A (11-20) slab of YScPd4Sn2 (space group R-3m) (11.6 Å thick film) was studied in HSE06 hybrid DFT (remark: doubtful: it includes the strain energy of another functional's geometry), where its surface energy equals 1.2 J/m2.
Within DFT (PBEsol), a (110) slab of Ti3Al7 (space group C2/m) (3.7 Å thick film) is found to have a work function of 4.2 eV.
BaCuCrTe3 (space group P21/m) was studied in optB88-vdW, where its largest spin moment on one atom equals 3.385 μB.
Within HSE06 hybrid DFT, a Sn_{Sb} center in Ca6PdSb2 (space group P-62m) (16.7% Sn doping) is found to have a density of states within about 0.4 eV of the Fermi level of 0.513 states/eV per atom.
Within PET-MAD-S 1.6 (machine-learned potential), Ca3CdZn2N2As2 (space group Pm) is found to have an energy of formation of -0.8 eV/atom.
Within optPBE-vdW, a (110) slab of Ag2CdSiS2Se2 (space group Fmm2) (11.3 Å thick film) is found to have an electron affinity of 5.1 eV.
Within PET-OMat-S (machine-learned potential), a Bi_{Ta} center in a sheet of Hf2TaSSe5 (1/5 substitution) is found to have a substitution energy of 1.6 eV.
Within SevenNet-l3i5 (machine-learned potential), a (110) slab of Ta2Pd3 (space group I4/mmm) (7.9 Å thick film) is found to have a surface energy of 1.6 J/m2.
Within DFT (PBEsol), Ca4CuAg3Co2O4S4 (space group C222) (remark: doubtful: the average over energy may be far from the value at the Fermi level itself, and can even change the other way) is found to have a density of states within about 0.4 eV of the Fermi level of 0.418 states/eV per atom.
Within DFT (PBEsol), a Eu_{Pt}⁰ center in EuPtSi (space group P2_13) (24 atoms per supercell) is found to have a mean outward shift of the defect site's first shell of neighbours of -0.035 Å and a largest shift of a host atom of 0.402 Å.
Within EAM (force field), Fe2Co7Al3 (space group Immm) is found to have a shear modulus (Hill average) of 62.88 GPa, a Young's modulus (Hill average) of 168.5 GPa, a highest zone-centre vibration of the computed cell of 359.9 cm⁻¹, an energy of mixing from Fe3Al and Co3Al in the Fm-3m structure of -15.55 meV/atom, a Poisson's ratio (Hill average) of 0.340 and a longitudinal speed of sound in a polycrystal of 6.117 km/s.
Within r2SCAN meta-GGA, a (110) slab of face-centered cubic Ru (4.0 Å thick film) is found to have a density of states within about 0.2 eV of the Fermi level of 1.482 states/eV per atom.
Within WC, a (10-10) slab of TiNbAl (space group P6_3/mmc) (7.9 Å thick film) (remark: doubtful: it includes the strain energy of another functional's geometry) is found to have a surface energy of 2.5 J/m2.
Within HSE06 hybrid DFT, a neutral N vacancy (next to 3 Y and 3 Zr) in Y2Zr2N3 (space group P-1) (35-atom cell) is found to have a density of states within about 0.4 eV of the Fermi level of 0.341 states/eV per atom.
Lu substituting for La in LaCuO3 (space group R-3c) (1 in 8) was studied in HSE06 hybrid DFT (remark: doubtful: it includes the strain energy of another functional's geometry), where its substitution energy equals 0.7 eV.
Within DFT-LDA, a N_{i}⁰ center in VNi2Ga (space group P6_3/mmc) (32 atoms per supercell) is found to have a density of states within about 0.4 eV of the Fermi level of 0.745 states/eV per atom.
MnFe3 (space group P6_3/mmc) was studied in DFT (PBEsol) (remark: doubtful), where its net moment equals 0.1 μB/atom.
Within HSE06 hybrid DFT, a (11-20) slab of V4AuC2S (space group P-6m2) (4.5 Å thick film) is found to have a density of states within about 0.2 eV of the Fermi level of 0.361 states/eV per atom.
Within HISS, a (010) slab of ordered Hg0.5Zn0.5S (space group Pna2_1) (7.9 Å thick film) is found to have an ionization energy of 6.9 eV.
A Si_{C} center (site 1 of 2) in Nb4AlC3 MAX phase (4.17% Si doping) was studied in r2SCAN meta-GGA, where its density of states within about 0.4 eV of the Fermi level equals 0.315 states/eV per atom.
Within DFT (PBEsol), Sr6V4AsO15 (space group R3m) is found to have a largest spin moment on one atom of 0.330 μB.
A Cd_{K}⁰ center (8-fold site) in K4CdCl6 (space group R-3c) (pure-element reservoirs, 44-atom supercell) was studied in PET-OMat-S (machine-learned potential), where its defect formation energy equals 3.4 eV.
Within HSE06 hybrid DFT, the (010) surface of Rh6Zn5B (space group Immm) (8.9 Å film) is found to have a work function of 4.2 eV.
Within HSE06 hybrid DFT, Ca substituting for Ag (site 1 of 2) in Rb2Ag2GeS4 (space group C2/c) (1 in 8) is found to have a calculated widest gap near the Fermi level of 1.680 eV and a calculated gap between filled and empty levels of 0.000 eV.